Calculations on the (31-42) surface of Sr6P3N (R-3) with r2SCAN yield an ionization potential of 3.02 eV.

With r2SCAN, we obtain for the (100) surface of ZnInGaO4 (C2/m) an ionization potential of 6.94 eV.